First-principles data

Calculations on the reaction of MoO(CH3O)Cl3 with CH3OH to form MoO(CH3O)2Cl2 and HCl in the gas phase with transition-state theory with Eckart tunneling on PW6B95-D3(BJ)//ωB97X-D3(BJ) (remark: the same calculation in ωB97M-V missed its lab check on rates) yield a common logarithm of the high-pressure limiting rate coefficient in cm³ molecule⁻¹ s⁻¹ at 100 °C of -15.3, a common logarithm of the high-pressure limiting rate coefficient in cm³ molecule⁻¹ s⁻¹ at 200 °C of -15.2, a common logarithm of the high-pressure limiting rate coefficient in cm³ molecule⁻¹ s⁻¹ at 300 °C of -15.0 and a common logarithm of the high-pressure limiting rate coefficient in cm³ molecule⁻¹ s⁻¹ at 400 °C of -14.9.
With transition-state theory with Eckart tunneling on PW6B95-D3(BJ)//ωB97X-D3(BJ), we obtain for the gas-phase protolysis NbH3Cp2 + HCOOH → NbH2(HCOO)Cp2 + H2 (remark: the same calculation in ωB97M-V missed its lab check on rates) a common logarithm of the high-pressure limiting rate coefficient in cm³ molecule⁻¹ s⁻¹ at 100 °C of -26.0, a common logarithm of the high-pressure limiting rate coefficient in cm³ molecule⁻¹ s⁻¹ at 200 °C of -23.4, a common logarithm of the high-pressure limiting rate coefficient in cm³ molecule⁻¹ s⁻¹ at 300 °C of -21.7 and a common logarithm of the high-pressure limiting rate coefficient in cm³ molecule⁻¹ s⁻¹ at 400 °C of -20.4.
With transition-state theory with Eckart tunneling on r2SCAN-D4//ωB97X-D3(BJ), we obtain for the gas-phase ligand exchange GaF3 + Si(CH3)3(N(CH3)2) → Ga(N(CH3)2)F2 + SiF(CH3)3 (remark: not checked against measurements; overstated, as the saddle lies below the reactants) a common logarithm of the high-pressure limiting rate coefficient in cm³ molecule⁻¹ s⁻¹ at 100 °C of -9.5, a common logarithm of the high-pressure limiting rate coefficient in cm³ molecule⁻¹ s⁻¹ at 200 °C of -9.5, a common logarithm of the high-pressure limiting rate coefficient in cm³ molecule⁻¹ s⁻¹ at 300 °C of -9.8 and a common logarithm of the high-pressure limiting rate coefficient in cm³ molecule⁻¹ s⁻¹ at 400 °C of -10.5.
Calculations on the gas-phase ligand exchange MoHCp(CO)3 + Zn(C2H5)2 → Mo(C2H5)Cp(CO)3 + ZnH(C2H5) with transition-state theory with Eckart tunneling on PBE0-D3(BJ)//ωB97X-D3(BJ) (remark: not checked against measurements; a lower saddle may exist) yield a common logarithm of the high-pressure limiting rate coefficient in cm³ molecule⁻¹ s⁻¹ at 100 °C of -42.0, a common logarithm of the high-pressure limiting rate coefficient in cm³ molecule⁻¹ s⁻¹ at 200 °C of -36.5, a common logarithm of the high-pressure limiting rate coefficient in cm³ molecule⁻¹ s⁻¹ at 300 °C of -32.9 and a common logarithm of the high-pressure limiting rate coefficient in cm³ molecule⁻¹ s⁻¹ at 400 °C of -30.3.
With transition-state theory with Eckart tunneling on PW6B95-D3(BJ)//ωB97X-D3(BJ) (ωB97X-V for some structures), we obtain for the gas-phase ligand exchange Ru(acac)2(CO)2 + Al(CH3)3 → Ru(acac)(CH3)(CO)2 + Al(acac)(CH3)2 (acac: acetylacetonate) (remark: not checked against measurements) a common logarithm of the high-pressure limiting rate coefficient in cm³ molecule⁻¹ s⁻¹ at 100 °C of -17.6, a common logarithm of the high-pressure limiting rate coefficient in cm³ molecule⁻¹ s⁻¹ at 200 °C of -17.2, a common logarithm of the high-pressure limiting rate coefficient in cm³ molecule⁻¹ s⁻¹ at 300 °C of -16.8 and a common logarithm of the high-pressure limiting rate coefficient in cm³ molecule⁻¹ s⁻¹ at 400 °C of -16.5.
With transition-state theory with Eckart tunneling on CCSD(T)//ωB97X-D3(BJ), we obtain for the vapor-phase conversion of TaH(CH3)3Cl and SiH4 into TaH2(CH3)3 and SiH3Cl by exchange of ligands (remark: not checked against measurements; its basis overbinds saddles with such heavy atoms, so the barrier is probably too low) a common logarithm of the high-pressure limiting rate coefficient in cm³ molecule⁻¹ s⁻¹ at 100 °C of -26.6, a common logarithm of the high-pressure limiting rate coefficient in cm³ molecule⁻¹ s⁻¹ at 200 °C of -23.9, a common logarithm of the high-pressure limiting rate coefficient in cm³ molecule⁻¹ s⁻¹ at 300 °C of -22.0 and a common logarithm of the high-pressure limiting rate coefficient in cm³ molecule⁻¹ s⁻¹ at 400 °C of -20.7.
Calculations on the vapor-phase conversion of InHCl2 and SiH4 into InH2Cl and SiH3Cl by exchange of ligands with transition-state theory with Eckart tunneling on PBE0-D3(BJ)//ωB97X-D3(BJ) (remark: not checked against measurements) yield a common logarithm of the high-pressure limiting rate coefficient in cm³ molecule⁻¹ s⁻¹ at 100 °C of -23.2, a common logarithm of the high-pressure limiting rate coefficient in cm³ molecule⁻¹ s⁻¹ at 200 °C of -21.1, a common logarithm of the high-pressure limiting rate coefficient in cm³ molecule⁻¹ s⁻¹ at 300 °C of -19.6 and a common logarithm of the high-pressure limiting rate coefficient in cm³ molecule⁻¹ s⁻¹ at 400 °C of -18.6.
Calculations on the gas-phase oxidative addition Ir(EtCp)(CO) + NH3 → IrH(EtCp)(NH2)(CO) with transition-state theory with Eckart tunneling on r2SCAN-D4//ωB97X-D3(BJ) (remark: the same calculation in ωB97M-V missed its lab check on rates; needs a change of spin, so may be far slower; overstated, as the saddle lies below the reactants; may be far slower at low pressure; strong spin-orbit coupling is left out) yield a log10 of the singlet-channel high-pressure limiting rate coefficient in cm³ molecule⁻¹ s⁻¹ at 100 °C of -9.3, a log10 of the singlet-channel high-pressure limiting rate coefficient in cm³ molecule⁻¹ s⁻¹ at 200 °C of -9.8, a log10 of the singlet-channel high-pressure limiting rate coefficient in cm³ molecule⁻¹ s⁻¹ at 300 °C of -10.4 and a log10 of the singlet-channel high-pressure limiting rate coefficient in cm³ molecule⁻¹ s⁻¹ at 400 °C of -10.9.
With transition-state theory with Eckart tunneling on r2SCAN-D4//ωB97X-D3(BJ), we obtain for the gas-phase silylation reaction ReF6 + Si2Cl6 → Re(SiCl3)F5 + SiCl3F (remark: not checked against measurements; strong spin-orbit coupling is left out) a common logarithm of the high-pressure limiting rate coefficient in cm³ molecule⁻¹ s⁻¹ at 100 °C of -47.1, a common logarithm of the high-pressure limiting rate coefficient in cm³ molecule⁻¹ s⁻¹ at 200 °C of -40.4, a common logarithm of the high-pressure limiting rate coefficient in cm³ molecule⁻¹ s⁻¹ at 300 °C of -36.1 and a common logarithm of the high-pressure limiting rate coefficient in cm³ molecule⁻¹ s⁻¹ at 400 °C of -33.0.
With transition-state theory with Eckart tunneling on ωB97M-V//ωB97X-D3(BJ), we obtain for the gas-phase protolysis TaH3Cp2 + CH3OH → TaH2(CH3O)Cp2 + H2 (remark: this method missed its lab check on rates) a common logarithm of the high-pressure limiting rate coefficient in cm³ molecule⁻¹ s⁻¹ at 100 °C of -32.3, a common logarithm of the high-pressure limiting rate coefficient in cm³ molecule⁻¹ s⁻¹ at 200 °C of -28.5, a common logarithm of the high-pressure limiting rate coefficient in cm³ molecule⁻¹ s⁻¹ at 300 °C of -25.9 and a common logarithm of the high-pressure limiting rate coefficient in cm³ molecule⁻¹ s⁻¹ at 400 °C of -24.1.
Calculations on the gas-phase abstraction NiCl2 + GeH3 → NiCl + GeH3Cl with transition-state theory with Eckart tunneling on r2SCAN-D4//ωB97X-D3(BJ) (remark: not checked against measurements; in ωB97M-V at 300 °C it's limited by collisions, so only an upper bound; overstated, as the saddle lies below the reactants) yield a common logarithm of the high-pressure limiting rate coefficient in cm³ molecule⁻¹ s⁻¹ at 100 °C of -10.1, a common logarithm of the high-pressure limiting rate coefficient in cm³ molecule⁻¹ s⁻¹ at 200 °C of -10.0, a common logarithm of the high-pressure limiting rate coefficient in cm³ molecule⁻¹ s⁻¹ at 300 °C of -9.9 and a common logarithm of the high-pressure limiting rate coefficient in cm³ molecule⁻¹ s⁻¹ at 400 °C of -9.8.
Calculations on the gas-phase reaction between MoO2Br2 and H2S yielding the addition product MoO(OH)(SH)Br2 with transition-state theory with Eckart tunneling on CCSD(T)//ωB97X-D3(BJ) (remark: not checked against measurements; may be far slower at low pressure; its basis overbinds saddles with such heavy atoms, so the barrier is probably too low) yield a common logarithm of the high-pressure limiting rate coefficient in cm³ molecule⁻¹ s⁻¹ at 100 °C of -26.6, a common logarithm of the high-pressure limiting rate coefficient in cm³ molecule⁻¹ s⁻¹ at 200 °C of -24.0, a common logarithm of the high-pressure limiting rate coefficient in cm³ molecule⁻¹ s⁻¹ at 300 °C of -22.2 and a common logarithm of the high-pressure limiting rate coefficient in cm³ molecule⁻¹ s⁻¹ at 400 °C of -20.9.
Calculations on the insertion SiH2I2(g) + SiHCl(g) → SiH2ClSiHI2(g) with transition-state theory with Eckart tunneling on r2SCAN-D4//ωB97X-D3(BJ) (remark: the same calculation in ωB97M-V missed its lab check on rates; may be far slower at low pressure) yield a common logarithm of the high-pressure limiting rate coefficient in cm³ molecule⁻¹ s⁻¹ at 100 °C of -10.5, a common logarithm of the high-pressure limiting rate coefficient in cm³ molecule⁻¹ s⁻¹ at 200 °C of -11.3, a common logarithm of the high-pressure limiting rate coefficient in cm³ molecule⁻¹ s⁻¹ at 300 °C of -11.9 and a common logarithm of the high-pressure limiting rate coefficient in cm³ molecule⁻¹ s⁻¹ at 400 °C of -12.2.
With transition-state theory with Eckart tunneling on ωB97M-V//ωB97X-D3(BJ), we obtain for the gas-phase ligand exchange ReF6 + Al(CH3)2Cl → ReClF5 + Al(CH3)2F (remark: not checked against measurements; overstated, as the saddle lies below the reactants; strong spin-orbit coupling is left out) a common logarithm of the high-pressure limiting rate coefficient in cm³ molecule⁻¹ s⁻¹ at 100 °C of -16.0, a common logarithm of the high-pressure limiting rate coefficient in cm³ molecule⁻¹ s⁻¹ at 200 °C of -15.9, a common logarithm of the high-pressure limiting rate coefficient in cm³ molecule⁻¹ s⁻¹ at 300 °C of -15.8 and a common logarithm of the high-pressure limiting rate coefficient in cm³ molecule⁻¹ s⁻¹ at 400 °C of -15.7.
Calculations on the gas-phase protolysis Ti(N(CH3)2)2Cl2 + HI → Ti(N(CH3)2)Cl2I + HN(CH3)2 with transition-state theory with Eckart tunneling on PW6B95-D3(BJ)//ωB97X-D3(BJ) (remark: the same calculation in ωB97M-V missed its lab check on rates; overstated, as the saddle lies below the reactants) yield a common logarithm of the high-pressure limiting rate coefficient in cm³ molecule⁻¹ s⁻¹ at 100 °C of -12.4, a common logarithm of the high-pressure limiting rate coefficient in cm³ molecule⁻¹ s⁻¹ at 200 °C of -12.6, a common logarithm of the high-pressure limiting rate coefficient in cm³ molecule⁻¹ s⁻¹ at 300 °C of -12.7 and a common logarithm of the high-pressure limiting rate coefficient in cm³ molecule⁻¹ s⁻¹ at 400 °C of -12.8.
With transition-state theory with Eckart tunneling on r2SCAN-D4//ωB97X-D3(BJ), we obtain for the gas-phase protolysis Rh(MeCp)(chd) + CH3CH2OH → Rh(CH3CH2O)(chd) + MeCpH (MeCpH: 1-methylcyclopentadiene, chd: 1,3-cyclohexadiene) (remark: the same calculation in ωB97M-V missed its lab check on rates) a common logarithm of the high-pressure limiting rate coefficient in cm³ molecule⁻¹ s⁻¹ at 100 °C of -30.1, a common logarithm of the high-pressure limiting rate coefficient in cm³ molecule⁻¹ s⁻¹ at 200 °C of -26.6, a common logarithm of the high-pressure limiting rate coefficient in cm³ molecule⁻¹ s⁻¹ at 300 °C of -24.6 and a common logarithm of the high-pressure limiting rate coefficient in cm³ molecule⁻¹ s⁻¹ at 400 °C of -23.2.
Calculations on the gas-phase protolysis Ru(C2H5)Cp(CO)2 + HBr → RuCpBr(CO)2 + C2H6 with transition-state theory with Eckart tunneling on r2SCAN-D4//ωB97X-D3(BJ) (remark: the same calculation in ωB97M-V missed its lab check on rates) yield a common logarithm of the high-pressure limiting rate coefficient in cm³ molecule⁻¹ s⁻¹ at 100 °C of -21.8, a common logarithm of the high-pressure limiting rate coefficient in cm³ molecule⁻¹ s⁻¹ at 200 °C of -20.1, a common logarithm of the high-pressure limiting rate coefficient in cm³ molecule⁻¹ s⁻¹ at 300 °C of -19.0 and a common logarithm of the high-pressure limiting rate coefficient in cm³ molecule⁻¹ s⁻¹ at 400 °C of -18.2.
With transition-state theory with Eckart tunneling on CCSD(T)//ωB97X-D3(BJ), we obtain for the reaction of SnClF3 with HF to form SnF4 and HCl in the gas phase (remark: the same calculation in ωB97M-V missed its lab check on rates; its basis overbinds saddles with such heavy atoms, so the barrier is probably too low) a common logarithm of the high-pressure limiting rate coefficient in cm³ molecule⁻¹ s⁻¹ at 100 °C of -21.3, a common logarithm of the high-pressure limiting rate coefficient in cm³ molecule⁻¹ s⁻¹ at 200 °C of -19.6, a common logarithm of the high-pressure limiting rate coefficient in cm³ molecule⁻¹ s⁻¹ at 300 °C of -18.4 and a common logarithm of the high-pressure limiting rate coefficient in cm³ molecule⁻¹ s⁻¹ at 400 °C of -17.6.
Calculations on the reaction of TiCl3F with HF to form TiCl2F2 and HCl in the gas phase with transition-state theory with Eckart tunneling on PW6B95-D3(BJ)//ωB97X-D3(BJ) (remark: the same calculation in ωB97M-V missed its lab check on rates) yield a common logarithm of the high-pressure limiting rate coefficient in cm³ molecule⁻¹ s⁻¹ at 100 °C of -17.7, a common logarithm of the high-pressure limiting rate coefficient in cm³ molecule⁻¹ s⁻¹ at 200 °C of -16.8, a common logarithm of the high-pressure limiting rate coefficient in cm³ molecule⁻¹ s⁻¹ at 300 °C of -16.1 and a common logarithm of the high-pressure limiting rate coefficient in cm³ molecule⁻¹ s⁻¹ at 400 °C of -15.6.
Calculations on the gas-phase ligand exchange MoCp2Cl2 + Si2H6 → MoHCp2Cl + SiH3SiH2Cl with transition-state theory with Eckart tunneling on PW6B95-D3(BJ)//ωB97X-D3(BJ) (remark: not checked against measurements) yield a common logarithm of the high-pressure limiting rate coefficient in cm³ molecule⁻¹ s⁻¹ at 100 °C of -31.9, a common logarithm of the high-pressure limiting rate coefficient in cm³ molecule⁻¹ s⁻¹ at 200 °C of -28.4, a common logarithm of the high-pressure limiting rate coefficient in cm³ molecule⁻¹ s⁻¹ at 300 °C of -26.1 and a common logarithm of the high-pressure limiting rate coefficient in cm³ molecule⁻¹ s⁻¹ at 400 °C of -24.5.
Calculations on the vapor-phase conversion of WOF4 and SiH2I2 into WOF3I and SiH2FI by exchange of ligands with transition-state theory with Eckart tunneling on ωB97M-V//ωB97X-D3(BJ) (remark: not checked against measurements) yield a common logarithm of the high-pressure limiting rate coefficient in cm³ molecule⁻¹ s⁻¹ at 100 °C of -22.4, a common logarithm of the high-pressure limiting rate coefficient in cm³ molecule⁻¹ s⁻¹ at 200 °C of -20.8, a common logarithm of the high-pressure limiting rate coefficient in cm³ molecule⁻¹ s⁻¹ at 300 °C of -19.8 and a common logarithm of the high-pressure limiting rate coefficient in cm³ molecule⁻¹ s⁻¹ at 400 °C of -19.0.
With transition-state theory with Eckart tunneling on r2SCAN-D4//ωB97X-D3(BJ), we obtain for the gas-phase abstraction SiH2I2 + NH2 → SiHI2 + NH3 a common logarithm of the high-pressure limiting rate coefficient in cm³ molecule⁻¹ s⁻¹ at 100 °C of -11.9, a common logarithm of the high-pressure limiting rate coefficient in cm³ molecule⁻¹ s⁻¹ at 200 °C of -12.0, a common logarithm of the high-pressure limiting rate coefficient in cm³ molecule⁻¹ s⁻¹ at 300 °C of -12.1 and a common logarithm of the high-pressure limiting rate coefficient in cm³ molecule⁻¹ s⁻¹ at 400 °C of -12.2.
With transition-state theory with Eckart tunneling on ωB97M-V//ωB97X-D3(BJ), we obtain for the gas-phase protolysis Ni(CH2CHCH2)Cp + HBr → Ni(CH2CHCH2)Br + CpH (remark: this method missed its lab check on rates) a common logarithm of the high-pressure limiting rate coefficient in cm³ molecule⁻¹ s⁻¹ at 100 °C of -21.4, a common logarithm of the high-pressure limiting rate coefficient in cm³ molecule⁻¹ s⁻¹ at 200 °C of -19.7, a common logarithm of the high-pressure limiting rate coefficient in cm³ molecule⁻¹ s⁻¹ at 300 °C of -18.6 and a common logarithm of the high-pressure limiting rate coefficient in cm³ molecule⁻¹ s⁻¹ at 400 °C of -17.8.
Calculations on the gas-phase silylation Ta(N(CH3)2)5 + SiH2Cl2 → Ta(N(CH3)2)4(SiHCl2) + HN(CH3)2 with transition-state theory with Eckart tunneling on PBE0-D3(BJ)//ωB97X-D3(BJ) (remark: not checked against measurements) yield a common logarithm of the high-pressure limiting rate coefficient in cm³ molecule⁻¹ s⁻¹ at 100 °C of -27.5, a common logarithm of the high-pressure limiting rate coefficient in cm³ molecule⁻¹ s⁻¹ at 200 °C of -25.2, a common logarithm of the high-pressure limiting rate coefficient in cm³ molecule⁻¹ s⁻¹ at 300 °C of -23.6 and a common logarithm of the high-pressure limiting rate coefficient in cm³ molecule⁻¹ s⁻¹ at 400 °C of -22.5.